Compound; Theory; Remark; Result
Mo(321) with adsorbed MoOBr₃; rev-vdW-DF2; some starts fell apart, so it may be short-lived; "shortest adsorbate-surface Mo-Mo bond length 2.60 Å; minimum bond length from adsorbed-species bromine to surface molybdenum 2.65 Å; minimum bond length from adsorbed-species oxygen to surface molybdenum 1.97 Å; longest Mo-Br bond length in the adsorbate 2.85 Å; intra-adsorbate Mo–O bond length 2.05 Å"
MoNF3 adsorbed on Mo/N-terminated β-Mo2N(001); rev-vdW-DF2; -; "shortest adsorbate-surface Mo-Mo bond length 2.72 Å; minimum bond length from adsorbed-species fluorine to surface molybdenum 2.10 Å; minimum bond length from adsorbed-species nitrogen to surface molybdenum 2.02 Å; longest Mo-F bond length in the adsorbate 2.19 Å; intra-adsorbate Mo–N bond length 1.75 Å"